Computed values

tungsten silicide (WSi₂) (I4/mmm), Si on W's site paired with one W vacancy
functional: DFT (PBEsol)
remark: the same calculation in r2SCAN missed its lab check on diffusion in compounds; a lower path may exist; may not be converged with the cell's size
activation energy of diffusion, formation plus migration (in the basal plane, stoichiometric crystal at 300 °C): 10.12 eV
activation energy of diffusion, formation plus migration (along c, stoichiometric crystal at 300 °C): 12.26 eV